Calculated properties

We ran r2SCAN meta-GGA on an In atom (bonded to 6 O; 3.64 Å from the defect) at an O vacancy (charge +2; the missing O was bonded to 3 In and 1 Ga; nearest metals Ga at 1.9 Å, In at 2.3 Å, In at 2.5 Å, In at 2.5 Å and In at 3.4 Å) in amorphous In-Ga-O with In:Ga = 3:1 (remark: such values missed their lab check, which had only other elements; a learned potential made the glass; includes a lasting rearrangement of the glass) and found that its quadrupole coupling C_Q of ¹¹⁵In is 68 MHz and its field-gradient asymmetry η is 0.80.
We ran r2SCAN meta-GGA on an In atom (with a share of the trapped electrons; neighbours O at 2.11, 2.13, 2.27 and 2.56 Å; nearest metal In at 2.94 Å; 3.6 Å from the defect) at interstitial H (charge -1; as a hydroxyl; nearest metals Zn at 2.2 Å, Ga at 2.2 Å, Ga at 2.6 Å, Zn at 2.8 Å and In at 3.1 Å) in amorphous form of InGaZnO$_4$ (remark: such values missed their lab check, which had only other elements; a learned potential made the glass; metals trap two of the electrons, and in HSE06 such forms are almost never as stable as charge +1; includes a lasting rearrangement of the glass) and found that its quadrupole coupling C_Q of ¹¹⁵In is 319 MHz and its field-gradient asymmetry η is 0.37.
We ran r²SCAN with semicore states on an In atom (bonded to 6 O at 2.07 to 2.33 Å) in amorphous indium gallium zinc oxide with an atomic ratio of In:Ga:Zn = 1:2:1 (no defects, quench #1) (remark: such values missed their lab check, which had only other elements; a learned potential made the glass; the sign means little, as η is near 1) and found that its quadrupole coupling C_Q of ¹¹⁵In is 177 MHz.
We ran LAK on r²SCAN geometries on an In atom (bonded to 5 O; to 6 O without the defect; 3.64 Å from the defect) at interstitial H (charge -1; as H on metal; nearest metals In at 1.8 Å, In at 2.1 Å, Zn at 2.5 Å, Ga at 2.5 Å and Zn at 3.2 Å) in amorphous In-Ga-Zn oxide (In:Ga:Zn = 4:2:3) (remark: such values missed their lab check, which had only other elements; a learned potential made the glass; usually not the lowest form at this charge) and found that its quadrupole coupling C_Q of ¹¹⁵In is 208 MHz.
We ran r2SCAN meta-GGA on an In atom (bonded to 6 O at 2.09 to 2.32 Å) in amorphous indium gallium zinc oxide with an atomic ratio of In:Ga:Zn = 3:1:2 (no defects, quench #5) (remark: such values missed their lab check, which had only other elements; a learned potential made the glass) and found that its quadrupole coupling C_Q of ¹¹⁵In is -268 MHz and its field-gradient asymmetry η is 0.50.
We ran HSE06 on r²SCAN geometries on an In atom (bonded to 5 O; 2.68 Å from the defect) at interstitial H (charge -1; as H on metal; nearest metals In at 1.8 Å, In at 2.6 Å, In at 2.7 Å, In at 3.0 Å and In at 3.1 Å) in amorphous In-Zn-O with In:Zn = 5:1 (remark: such values missed their lab check, which had only other elements; a learned potential made the glass; usually not the lowest form at this charge) and found that its quadrupole coupling C_Q of ¹¹⁵In is 323 MHz.
We ran LAK on r²SCAN geometries on an In atom (bonded to 5 O; 3.86 Å from the defect) at interstitial H (charge +1; as a hydroxyl; nearest metals Zn at 2.3 Å, Zn at 2.4 Å, Zn at 2.4 Å, In at 2.5 Å and Zn at 2.6 Å) in amorphous indium gallium zinc oxide with an atomic ratio of In:Ga:Zn = 1:1:4 (remark: such values missed their lab check, which had only other elements; a learned potential made the glass; includes a lasting rearrangement of the glass) and found that its quadrupole coupling C_Q of ¹¹⁵In is 313 MHz.
We ran HSE06 on r²SCAN geometries on an In atom (bonded to 6 O at 2.04 to 2.38 Å) in amorphous In-Ga-O with In:Ga = 1:1 (no defects, quench #3) (remark: such values missed their lab check, which had only other elements; a learned potential made the glass) and found that its quadrupole coupling C_Q of ¹¹⁵In is 273 MHz.
When an In atom (bonded to 5 O at 2.10 to 2.20 Å) in amorphous indium gallium zinc oxide with an atomic ratio of In:Ga:Zn = 2:1:3 (no defects, quench #2) is calculated with HSE06 on r²SCAN geometries (remark: such values missed their lab check, which had only other elements; a learned potential made the glass), the quadrupole coupling C_Q of ¹¹⁵In is 251 MHz.
We ran r²SCAN with semicore states on an In atom (bonded to 5 O at 2.06 to 2.17 Å) in amorphous form of In$_2$O$_3$ (no defects, quench #1) (remark: such values missed their lab check, which had only other elements; a learned potential made the glass; the sign means little, as η is near 1) and found that its quadrupole coupling C_Q of ¹¹⁵In is 128 MHz.
When an In atom (with a share of the trapped electrons; neighbours O at 2.18, 2.19, 2.23 and 2.34 Å; nearest metal Ga at 2.60 Å; 2.74 Å from the defect) at interstitial H (charge -1; as a hydroxyl; nearest metals Ga at 2.4 Å, Ga at 2.4 Å, Ga at 2.5 Å, In at 2.7 Å and In at 2.9 Å) in amorphous indium gallium zinc oxide with an atomic ratio of In:Ga:Zn = 1:4:1 is calculated with r2SCAN meta-GGA (remark: such values missed their lab check, which had only other elements; a learned potential made the glass; metals trap two of the electrons, and in HSE06 such forms are almost never as stable as charge +1; includes a lasting rearrangement of the glass), the quadrupole coupling C_Q of ¹¹⁵In is -301 MHz and the field-gradient asymmetry η is 0.50.
When an In atom (bonded to 6 O at 2.07 to 2.41 Å) in amorphous indium gallium zinc oxide with an atomic ratio of In:Ga:Zn = 5:1:3 (no defects, quench #4) is calculated with LAK on r²SCAN geometries (remark: such values missed their lab check, which had only other elements; a learned potential made the glass), the quadrupole coupling C_Q of ¹¹⁵In is -164 MHz.
When an In atom (bonded to 5 O; 3.38 Å from the defect) at interstitial H (charge -1; as H on metal; nearest metals In at 1.8 Å, In at 2.7 Å, In at 2.7 Å, In at 3.1 Å and In at 3.1 Å) in amorphous indium gallium zinc oxide with an atomic ratio of In:Ga:Zn = 10:1:1 is calculated with LAK on r²SCAN geometries (remark: such values missed their lab check, which had only other elements; a learned potential made the glass; usually not the lowest form at this charge), the quadrupole coupling C_Q of ¹¹⁵In is 117 MHz.
We ran r2SCAN meta-GGA on an In atom (bonded to 5 O; to 6 O without the defect; 2.30 Å from the defect) at an O vacancy (charge 0; the missing O was bonded to 1 In and 2 Ga; nearest metals Ga at 1.4 Å, Ga at 1.7 Å, In at 2.3 Å, Ga at 3.5 Å and Zn at 3.6 Å) in amorphous indium gallium zinc oxide with an atomic ratio of In:Ga:Zn = 2:3:1 (remark: such values missed their lab check, which had only other elements; a learned potential made the glass) and found that its quadrupole coupling C_Q of ¹¹⁵In is -202 MHz and its field-gradient asymmetry η is 0.33.
We ran LAK on r²SCAN geometries on an In atom (bonded to 5 O; 3.66 Å from the defect) at interstitial H (charge +1; as a hydroxyl; nearest metals In at 2.6 Å, Ga at 2.6 Å, In at 2.7 Å, Ga at 2.8 Å and In at 2.8 Å) in amorphous indium gallium zinc oxide with an atomic ratio of In:Ga:Zn = 2:1:1 (remark: such values missed their lab check, which had only other elements; a learned potential made the glass) and found that its quadrupole coupling C_Q of ¹¹⁵In is -126 MHz.
We ran HSE06 on r²SCAN geometries on an In atom (with a share of the trapped electrons; neighbours O at 2.05, 2.09, 2.15 and 2.23 Å; nearest metal In at 2.91 Å; 2.16 Å from the defect) at an O vacancy holding one H (charge -1; as H on metal; the missing O was bonded to 3 In and 1 Ga; nearest metals In at 1.7 Å, Ga at 2.2 Å, In at 2.2 Å, Ga at 2.5 Å and Ga at 3.5 Å) in amorphous In-Ga-O with In:Ga = 2:1 (remark: such values missed their lab check, which had only other elements; a learned potential made the glass; metals trap two of the electrons, and in HSE06 such forms are almost never as stable as charge +1; the sign means little, as η is near 1) and found that its quadrupole coupling C_Q of ¹¹⁵In is 147 MHz and its field-gradient asymmetry η is 0.87.